First-principles data

Task: estimate the HSE06 result for Y₃Co(001) surface [No. 62] (15.4 Å film).
Answer: work function φ 3.27 eV

Q: What does PBEsol give for the (10-10) surface of ZrV2 [P63/mmc] (4.5 Å film)?
A: The work function φ is 3.58 eV.

Task: estimate the rev-vdW-DF2 result for Sc₂Pd₂Sn(100) surface [No. 127] (11.2 Å film).
Answer: work function φ 3.66 eV

Q: What does LDA give for TiCoAs(010) surface [No. 62] (7.3 Å film)?
A: The work function φ is 4.39 eV.

Q: What does HSE03 give for CaNi₂(101̄0) surface [No. 194] (8.6 Å film)?
A: The work function φ is 2.82 eV.

Q: What does MS1 give for a (100) film of MgLaY (about 8 Å thick)?
A: The work function φ is 2.93 eV.

Q: What does r²SCAN give for Zr₆FeCo₅(010) surface [No. 65] (13.3 Å film)?
A: The work function φ is 3.95 eV.

Q: What does HSE06 give for a (0001) film of Ga2PAs (about 13 Å thick, with Al for the outermost Ga) (remark: doubtful: this k-mesh is coarse for a metal)?
A: The work function φ is 3.95 eV.